{"formula": "tetragonal ScZn₅Zr₂", "sg": "#139", "case": "(100) face, 6.6 Å film", "xc": "DFT-HSE06", "density of states N(E) averaged over approximately EF ± 0.2 eV [states/eV per atom]": 0.579}
{"formula": "Hf₂NZn", "case": "(112̄0)-oriented film, about 10 Å thick (on the ordered crystal's own axes), with Mg for the outermost Zn", "xc": "DFT-r2SCAN", "density of states N(E) averaged over approximately EF ± 0.2 eV [states/eV per atom]": 0.452}
{"formula": "Hf2In5", "case": "(100) film, about 10 Å thick, with Tl for the outermost In", "xc": "DFT (LDA)", "density of states N(E) averaged over approximately EF ± 0.2 eV [states/eV per atom]": 0.766}
{"formula": "Zr2TiGa2", "sg": "P4/mbm", "case": "(101) surface, 11.6 Å film", "xc": "DFT-r2SCAN", "density of states N(E) averaged over approximately EF ± 0.2 eV [states/eV per atom]": 0.627, "spin polarisation in the vicinity of the Fermi level [%]": 0.11, "largest on-site spin moment [μB]": 1.347}
{"formula": "tetragonal Co₂YZr", "sg": "#123", "xc": "DFT (LDA)", "density of states N(E) averaged over approximately EF ± 0.2 eV [states/eV per atom]": 0.914, "largest on-site spin moment [μB]": 0.000}
{"formula": "monoclinic IrPt₂S₆", "sg": "#12", "case": "2D form, 2 layers", "xc": "rVV10", "density of states N(E) averaged over approximately EF ± 0.2 eV [states/eV per atom]": 0.509}
{"formula": "tetragonal AsSc₄Te₃", "sg": "#139", "case": "(100) face, 5.7 Å film", "xc": "DFT-HSE06", "density of states N(E) averaged over approximately EF ± 0.2 eV [states/eV per atom]": 0.541}
{"formula": "trigonal Co₂Ga₂Ge", "sg": "#164", "case": "(101̄0) face, 10.2 Å film", "xc": "HISS+SOC", "remark": "doubtful: the cells may be in different spin or electronic states, so their differences needn't come from the stated change", "density of states N(E) averaged over approximately EF ± 0.2 eV [states/eV per atom]": 0.281}
{"formula": "rhombohedral BiSb₂Te₄", "sg": "#166", "case": "2D form, 1 layer", "xc": "BEEF-vdW", "remark": "doubtful", "density of states N(E) averaged over approximately EF ± 0.2 eV [states/eV per atom]": 0.519}
{"formula": "tetragonal CaInMg", "sg": "#129", "xc": "DFT-HSE06", "remark": "doubtful", "density of states N(E) averaged over approximately EF ± 0.2 eV [states/eV per atom]": 0.341}
{"formula": "tetragonal BiGa₂Sn₂", "sg": "#139", "case": "(101) face, 7.5 Å film", "xc": "r2SCAN+rVV10", "remark": "doubtful", "density of states N(E) averaged over approximately EF ± 0.2 eV [states/eV per atom]": 0.391}
{"formula": "rhombohedral Pt₃Rh", "sg": "#166", "case": "(112̄0) face, 4.1 Å film", "xc": "DFT-r2SCAN", "density of states N(E) averaged over approximately EF ± 0.2 eV [states/eV per atom]": 2.372}
{"formula": "trigonal N₂OTi₆", "sg": "#162", "xc": "vdW-DF3-opt2", "density of states N(E) averaged over approximately EF ± 0.2 eV [states/eV per atom]": 0.897}
{"formula": "hexagonal N₃RuTa₂", "sg": "#189", "case": "(101̄0) face, 13.3 Å film", "xc": "HSE12", "density of states N(E) averaged over approximately EF ± 0.2 eV [states/eV per atom]": 0.240}
{"formula": "Cu₂RhSc₃", "case": "(101̄0)-oriented film, about 8 Å thick ({211} on the underlying cubic axes), with Au for the outermost Cu", "xc": "HISS+SOC", "density of states N(E) averaged over approximately EF ± 0.2 eV [states/eV per atom]": 0.555}
{"formula": "trigonal PtY₃Zn₂", "sg": "#164", "xc": "r2SCAN+SOC", "density of states N(E) averaged over approximately EF ± 0.2 eV [states/eV per atom]": 0.567}
{"formula": "tetragonal ditantalum silicide (Ta₂Si)", "sg": "#140", "case": "(100) face, 15.3 Å film", "xc": "DFT-r2SCAN", "density of states N(E) averaged over approximately EF ± 0.2 eV [states/eV per atom]": 0.688}
{"formula": "hexagonal Cu₂GaMg₃Y₃", "sg": "#189", "case": "(101̄0) face, 12.9 Å film", "xc": "HISS", "density of states N(E) averaged over approximately EF ± 0.2 eV [states/eV per atom]": 0.510}
{"formula": "tetragonal IrLaP₂Ru", "sg": "#129", "case": "(100) face, 4.2 Å film", "xc": "r2SCAN+SOC", "remark": "doubtful", "density of states N(E) averaged over approximately EF ± 0.2 eV [states/eV per atom]": 0.638}
{"formula": "tetragonal Au₂Ba", "sg": "#141", "case": "(110) face, 4.7 Å film", "xc": "vdW-DF", "remark": "doubtful: the k-mesh, or the interpolation on it, may be too coarse", "density of states N(E) averaged over approximately EF ± 0.2 eV [states/eV per atom]": 0.253}
{"formula": "Cu2In2Sb", "sg": "C2/m", "case": "(100) surface, 12.8 Å film", "xc": "DFT (LDA)", "density of states N(E) averaged over approximately EF ± 0.2 eV [states/eV per atom]": 0.458}
{"formula": "tetragonal Ir₄PtV₅", "sg": "#123", "xc": "DFT-PBEsol", "density of states N(E) averaged over approximately EF ± 0.2 eV [states/eV per atom]": 1.031, "shear modulus (VRH average) [GPa]": 136.8, "E_Hill [GPa]": 355.2, "elastic stiffness c11 [GPa]": 544.0, "elastic stiffness c12 [GPa]": 97.51, "elastic stiffness c13 [GPa]": 230.8}
{"formula": "tetragonal Ag₄Ti", "sg": "#87", "xc": "rev-vdW-DF2", "remark": "doubtful: the average over energy may be far from the value at the Fermi level itself, and can even change the other way", "density of states N(E) averaged over approximately EF ± 0.2 eV [states/eV per atom]": 0.733}
{"formula": "orthorhombic GeNiV", "sg": "#62", "case": "(110) face, 4.6 Å film", "xc": "r2SCAN+rVV10", "density of states N(E) averaged over approximately EF ± 0.2 eV [states/eV per atom]": 0.716}